Computed values

At the PBEsol on HSE06 geometries level, P on Si's site next to S on O's site in α-quartz SiO2 (P3221) (charge 0, spin 1/2, about C1 symmetry, nucleus: Si with 3 O at 1.61 to 1.62 Å and 1 S at 2.06 Å, 3.32 Å from the atom with the most spin) (remark: this charge is never the stable one; the isotropic part lacks core polarization) shows a Si-29 contact hyperfine constant of -11.2 MHz and a silicon-29 dipolar hyperfine coupling constant (A∥ − A_iso)/2 of -1.71 MHz. According to DFT (r2SCAN), an In atom (bonded to 6 O; 3.84 Å from the defect) at an O vacancy holding one H (charge +1; as H on metal; the missing O was bonded to 4 In; nearest metals In at 2.1 Å, In at 2.2 Å, In at 2.3 Å, In at 2.8 Å and In at 3.8 Å) in amorphous oxide with a metal composition of In:Ga:Zn = 4:1:1 (remark: such values missed their lab check, which had only other elements; a learned potential made the glass) has a ¹¹⁵In quadrupole coupling C_Q (eQV_zz/h) of 227 MHz and an electric field gradient asymmetry parameter of 0.89. At the transition-state theory on r²SCAN+rVV10 level, the etch step (*Ge)2(*GeH)Ge(NH2) + HCl(g) → (*Ge)2GeCl(NH2) + *GeH2 (HCl breaking the Ge-Ge dimer bond) on Ge(100)-2×1 with the dangling bond of every dimer atom saturated by one H (1.28 nm² supercell) (remark: this method missed its lab check on barriers; a higher saddle may lie on the way; a proton is already shared or passed in the adsorbed state) shows a log10 of the rate constant in s⁻¹ for reaction from the adsorbed state at 25 °C of -13.8, a log10 of the rate constant in s⁻¹ for reaction from the adsorbed state at 250 °C of -2.1 and a log10 of the rate constant in s⁻¹ for reaction from the adsorbed state at 600 °C of 4.2. According to rev-vdW-DF2//r²SCAN+rVV10, the reaction H2O(g) + C2H5* → OH* + C2H6(g) (exchange with a surface group; the molecule's H atom bonds to the surface group's C atom, and the rest of the molecule stays on the surface) at a surface Al atom on otherwise H-covered AlN(0001) (H on three top atoms in four, a neighbouring Al bears H, 1.00 nm² cell) (remark: not checked against measurements; the surface rearranged as it relaxed) has an energy change on reactant adsorption (adsorbed minus separated) of -1.96 eV, a final-state energy with the by-product desorbed, referenced to the isolated reactants of -1.56 eV, a reaction energy ΔE_r before product desorption, referenced to the separated reactants of -2.19 eV and a gaseous product desorption energy of 0.63 eV.